Computed values

Formula  Symmetry  System  Functional  Remark  Result
tetragonal Fe-Ir-Ni compound FeIrNi6  P4/mmm, #123  -  PBEsol+SOC  -  calculated bandgap energy 0.00 eV
Rb2Sc2Bi2S  I4/mmm  on the lattice of Cs2Sc2Bi2S  HSE06  -  calculated bandgap energy 0.00 eV
rhombohedral AgBC4PN3  R3m, #160  -  PBEsol  -  m_h* (harmonic average over directions) 2.135 m_e
tetragonal Pd-Sn-Pb compound Pd5SnPb  P4/mmm, #123  -0.5% uniaxial strain along [001]  PBEsol  -  average volume per atom 17.5 Å³ per atom
tetragonal PrSCl  P4/nmm, #129  +1.2% shear strain between [110] and [001]  r2SCAN  -  net magnetic moment μ 0.67 μ_B/atom
trigonal KNiO6I  P312, #149  -  RS-DDH  -  calculated direct gap E_g,dir 3.586 eV; median photon energy of the optical transitions 6.934 eV
rhombohedral CsLaSTe  R3m, #160  -  HSE06  -  calculated bandgap energy 2.33 eV
monoclinic Ga2Al4Sb5As  Cm, #8  -  PET-MAD-S 1.6 (machine-learned potential)  -  formation energy -0.28 eV atom⁻¹
Sc2LiAgS4  Ima2  -  HSE06  -  calculated direct gap E_g,dir 1.834 eV; m_h* (harmonic average over directions) 0.673 m_e
LiZrRhGe  F-43m  -  HSE06  -  formation energy -0.94 eV atom⁻¹
tetragonal SrTiO3  -  -1% biaxial strain in the (001) plane  MACE-MPA-0 (machine-learned potential)  -  strain-induced change in total energy 2.351 meV per atom; average in-plane stress (σ_xx + σ_yy)/2 (tensile > 0) -3.101 GPa
triclinic lutetium copper oxide Lu3CuO6  P-1, #2  -  MACE-MPA-0 (machine-learned potential)  without LO-TO splitting  highest phonon wavenumber at q = 0 (without LO–TO splitting) 614 cm-1
triclinic C2H8FNOGe  P-1, #2  at 4.5 GPa  rVV10  -  calculated bandgap energy 4.17 eV
tetragonal chromium palladium phosphide CrPd5P  P4/mmm, #123  -  PBEsol  -  cell parameter a 3.872 Å; length of lattice vector c 6.755 Å; theoretical density 10.09 g/cm^3; average nearest-neighbor distance ⟨d_NN⟩ 2.491 Å
orthorhombic Ba-Ni-Pb compound BaNiPb2  Cmcm, #63  -0.5% uniaxial strain along [100]  r2SCAN  -  calculated bandgap energy 0.00 eV
WGeO4  P-421m  -  r2SCAN  -  theoretical density 8.602 g/cm^3; average nearest-neighbor distance ⟨d_NN⟩ 1.914 Å; cell parameter a 4.446 Å; length of lattice vector c 6.261 Å; average distance from the W site to its 6 nearest neighbors 2.017 Å